1. La2Se3 [P21/m], (110) surface, 11.3 Å film: HISS calculated minimum direct band gap 2.341 eV [experiment: bulk La2Se3 (I-43d): band gap 2.3 eV]
2. magnesium fluoride, (110) surface slab, ~10 Å thick, outermost F replaced by Br: HISS E_vac − E_CBM 3.08 eV
3. BaMgAu2 [R-3m]: PBEsol B_0 48 GPa
4. monoclinic GeSi13 [C2, #5], neutral Si vacancy (VSi) (site 5 of 7), simulation box of 56 atoms: r2SCAN calculated energy gap between occupied and unoccupied states 0.000 eV
5. cubic Ir7Sc4Ge6 [Im-3m, #229]: LDA density of electronic states g(E) within roughly 0.4 eV on either side of the Fermi level 0.408 states/eV per atom
6. trigonal RhSrO6At [P312, #149]: SCAN m_h* (harmonic average over directions) 2.076 m_e
7. rhombohedral Ru3WGe4 [R3, #146]: AM05 density of electronic states g(E) within roughly 0.4 eV on either side of the Fermi level 0.627 states/eV per atom
8. tetragonal GaTi5Si2 [I4/mcm, #140]: optPBE-vdW density of electronic states g(E) within roughly 0.4 eV on either side of the Fermi level 1.136 states/eV per atom
9. orthorhombic Pd3S [Cmcm, #63], Te on the S site (TeS), Te doping level: 25%: HSE06 density of electronic states g(E) within roughly 0.4 eV on either side of the Fermi level 0.294 states/eV per atom
10. Fe3CoNi [P4mm], (110) surface, 3.5 Å film: HSE06 density of electronic states g(E) within roughly 0.2 eV on either side of the Fermi level 0.308 states/eV per atom, highest spin magnetic moment among all atomic sites 3.323 μ_B
11. Zr2S3Se [C2/m]: r²SCAN+rVV10 E_form -1.79 eV/atom
12. orthorhombic Bi2SrS4 [Cmcm, #63], As on the S site (AsS) (next to 4 Bi), As doping level: 12.5%: vdW-DF2 net spin magnetization integrated over the cell 0.944 μ_B, highest spin magnetic moment among all atomic sites 0.595 μ_B
13. tetragonal PtVNb6 [I4/mmm, #139], (1 0 0) slab, 11.4 Å thin film: r2SCAN work function Φ 4.42 eV
14. AgGaSe2O8 [C2/m], neutral Ga vacancy, 48-atom cell: r²SCAN+D3(BJ)-ATM net spin magnetization integrated over the cell 3 μ_B, highest spin magnetic moment among all atomic sites 0.421 μ_B
15. BaAl2Ti2O8 [P-3], (10-11) surface, 4.1 Å film: HSE06 E_vac − E_CBM 1.92 eV
16. tetragonal Ca4AsBiO [I4mm, #107], F on the O site (FO), site fraction 1/5: r2SCAN ΔE_sub 1.07 eV
17. cubic Rh6Hf2C [Fm-3m, #225], neutral C vacancy (VC), 36 atoms per supercell, pure elements as reference: mBEEF (remark: doubtful: it includes the strain energy of another functional's geometry) formation energy 0.12 eV
18. Ga2Te5 [I4/m], Nb substituting for Ga, 6.25% Nb: r2SCAN unit-cell edge length a 8.146 Å, c-axis length 6.947 Å, average nearest-neighbor distance at the 4-coordinate dopant site 2.747 Å, per-atom volume change ΔV/V_0 0.302 %
19. monoclinic Ga2AgLa2 [C2/m, #12]: rMS-RPBEl density of electronic states g(E) within roughly 0.4 eV on either side of the Fermi level 0.822 states/eV per atom
20. trigonal NiPt2Ru3 [P3m1, #156]: r2SCAN volume 13.7 A^3/atom
21. cubic Zn3Pt [Pm-3m, #221]: r²SCAN+D3(BJ) density of electronic states g(E) within roughly 0.4 eV on either side of the Fermi level 0.268 states/eV per atom
22. tetragonal Ra2GeO4 [I4/mmm, #139]: PBEsol (remark: doubtful: two programs disagree under PBEsol) lowest zone-center optical phonon frequency (negative if imaginary) 65.66 1/cm
23. monoclinic Ta2YLaO8 [C2, #5]: r2SCAN (remark: doubtful) CBM effective mass 1.36 m_e
24. cubic AcOH [F-43m, #216]: HSE06 E_form -2.27 eV/atom
25. triclinic V4O9N [P1, #1], middle one of the dopant pairs: OFR2 (remark: doubtful: it includes the strain energy of another functional's geometry) energy of the pair relative to the two isolated defects -3.148 eV
26. orthorhombic bismuth oxide [Pbcn, #60], (0 1 0) slab, 10.4 Å thin film: LDA valence band maximum below the vacuum level 5.13 eV
27. rhombohedral potassium hexafluoroiridate(V) [R-3m, #166]: r2SCAN highest spin magnetic moment among all atomic sites 1.063 μ_B
28. rhombohedral InZn2La4 [R-3m, #166], neutral La on the Zn site (LaZn), simulation box of 28 atoms: HSE06 density of electronic states g(E) within roughly 0.4 eV on either side of the Fermi level 0.795 states/eV per atom
29. tetragonal La2SbTe3 [P4/nmm, #129]: LDA density of electronic states g(E) within roughly 0.4 eV on either side of the Fermi level 0.206 states/eV per atom
30. SrMg3ZnO5 [Cm]: SCAN+rVV10 (remark: doubtful: it includes the strain energy of another functional's geometry) energy relative to the composition-weighted average of SrMg4O5 and SrZn4O5 in their C2/m forms -12.38 meV atom⁻¹
31. YVOSe2 [C2/m], Ca substituting for Y, 1 in 6: r2SCAN ΔE_sub 1.32 eV
32. MgLa2MnO6 [R-3], Cu substituting for Mg, 1 in 4: PBEsol (remark: doubtful) net spin magnetization integrated over the cell 11 μ_B, highest spin magnetic moment among all atomic sites 2.475 μ_B